Simulation summary

When a monoclinic MoTe<sub>2</sub>(001)/cubic LuIr<sub>2</sub>(100) junction is calculated with r2SCAN+rVV10, the work of separation is 1.46 J/m², the shortest distance across is 2.58 Å and the contact potential is -0.162 eV.

We ran r2SCAN+rVV10 with HSE06 band edges on 1L InSe in contact with Sn(100) (remark: this method failed a lab check: a barrier's change between two contacts, against spectra) and found that its electron barrier is 0.244 eV and its hole barrier is 2.17 eV.

When a cubic TbAs(100)/cubic PaAs(100) junction, fit 2 is calculated with r2SCAN+rVV10, the work of separation is 1.06 J/m², the shortest distance across is 2.94 Å and the contact potential is 0.664 eV.

We ran r2SCAN+rVV10 on Ca<sub>2</sub>Ni<sub>6</sub>P<sub>5</sub> (space group I4/mmm, #139) and found that its work of adhesion to Mg(0001) by r2SCAN+rVV10 is 2.13 J/m² and its wetting ratio with Mg(0001) by r2SCAN+rVV10 is 1.502.